Compound	Case	Theory	Remark	ΔE_a,app (covered − clean), with gas-phase reference states [eV]
the reaction SiH2Cl2* → SiH2Cl* + Cl* on Co/Si-terminated CoSi(100) precovered with 13.7 Si per nm²	1.17 nm² cell	r2SCAN+rVV10//rev-vdW-DF2	the same calculation in rev-vdW-DF2 missed its lab check on clean surfaces' barriers; the slab's lower magnetic state isn't used; it binds differently on the clean surface	1.74
SiH₄* → SiH₃* + H* on Ni/Si-terminated NiSi(111) with 0.6 iPr-dad per nm²	1.54 nm² cell, iPr-dad: 1,4-diisopropyl-1,4-diazabutadiene	optB88-vdW//rev-vdW-DF2	the same calculation in rev-vdW-DF2 missed its lab check on clean surfaces' barriers; the clean surface's cell may differ in width; the clean surface's value is doubtful; it binds differently on the clean surface	0.06
reaction Ru(cymene)(tmm)* + O* → Ru(cyclo[C(CH(CH3)2)CHCHC(CH2)CHCH])(tmm)* + OH* on Ru(0001) precovered with 7.5 O per nm²	1.59 nm² cell, cymene: p-cymene, tmm: trimethylenemethane	RPBE//rev-vdW-DF2	the clean surface's cell may differ in width	0.19
formation of AlI₂* and I* from AlI₃* on the Al/Co-terminated CoAl(110) slab with CO preadsorbed at a surface density of 6.6 nm⁻²	surface cell area 0.91 nm²	optB88-vdW//rev-vdW-DF2	the same calculation in rev-vdW-DF2 missed its lab check on clean surfaces' barriers; the saddle has no imaginary mode on a rigid slab; the layer rearranges into a higher form than its reference, and a lower one may exist; it binds differently on the clean surface	2.40
the reaction CH3CH(CH3)OH* → CH3C(CH3)OH* + H* on Mo(110) precovered with 2.9 (CH3)3CN per nm²	1.75 nm² cell	r2SCAN+rVV10//rev-vdW-DF2	the same calculation in rev-vdW-DF2 missed its lab check on clean surfaces' barriers; the clean surface's cell may differ in width	0.99
the reaction SiH2Cl2* → SiHCl2* + H* on Si-terminated NiSi2(111) precovered with 8.7 Cl per nm²	1.15 nm² cell	optB88-vdW//rev-vdW-DF2	the same calculation in rev-vdW-DF2 missed its lab check on clean surfaces' barriers; the surface itself rearranges; it binds differently on the clean surface	1.55
reaction RhCl(CO)2* → RhCl(CO)* + CO* on Si-terminated MnP-type RhSi(011) (axes b < a < c) precovered with 7.6 I per nm²	surface cell area 1.58 nm²	r2SCAN+rVV10//rev-vdW-DF2	the same calculation in rev-vdW-DF2 missed its lab check on clean surfaces' barriers; the layer rearranges into a higher form than its reference, and a lower one may exist; it binds differently on the clean surface	3.29
dissociation of adsorbed SiH₂Cl₂ into adsorbed SiHCl₂ and adsorbed H on the Si-terminated (111) surface of CoSi₂ precovered with 4.0 cyclopentadienyl (Cp) per nm²	surface cell area 1.49 nm²	r2SCAN+rVV10//rev-vdW-DF2	the same calculation in rev-vdW-DF2 missed its lab check on clean surfaces' barriers; the layer has a lower arrangement that the search missed; the layer rearranges into a higher form than its reference, and a lower one may exist; the clean surface's cell may differ in width; the clean surface's value is doubtful	0.77
the reaction N2H4* → 2 NH2* on Ir(111) precovered with 2.5 Me-amd per nm²	1.61 nm² cell, Me-amd: N,N'-dimethylacetamidinate	rev-vdW-DF2	this method missed its lab check on clean surfaces' barriers; the clean surface's cell may differ in width	0.59
TaBr* → Ta* + Br* elementary step on the (101̄2) facet of TaSi₂ (Si termination, 3.9 Cl/nm² precoverage)	surface cell area 1.53 nm²	rev-vdW-DF2	this method missed its lab check on clean surfaces' barriers; only an estimate, as no saddle converged	0.59
reaction Cu(hfac)(vtms)* → Cu(CF3C(O)CC(CF3)O)(vtms)* + H* on Al-terminated θ-CuAl2(001) precovered with 1.6 CH3CH(CH2)CH3 per nm²	1.83 nm² cell, hfac: hexafluoroacetylacetonate, vtms: vinyltrimethylsilane, SiC5H12	RPBE//rev-vdW-DF2	the layer has a lower arrangement that the search missed; the clean surface was searched harder than the layer; the clean surface's value is doubtful; it binds differently on the clean surface	0.74
dissociation of adsorbed SiH₃N(CH₃)₂ into adsorbed N(CH₃)₂ and SiH₃ on the Si-terminated (112) surface of tetragonal MoSi₂ carrying 19.4 Mo atoms per nm²	surface cell area 1.24 nm²	RPBE//rev-vdW-DF2	the barrier may be too high, as the path starts above the reactants' lowest state; the surface itself rearranges; the layer rearranges into a higher form than its reference, and a lower one may exist; it binds differently on the clean surface	-1.32